RPBE run on titanium at the Σ3 (110) twist boundary in body-centered cubic molybdenum, Γ = 1/0.84 atoms/nm² (remark: the same calculation in r2SCAN missed its lab check) finished: segregation energy at the most stable site, relative to a substitutional site in bulk Mo (negative = favorable segregation) = 0.12 eV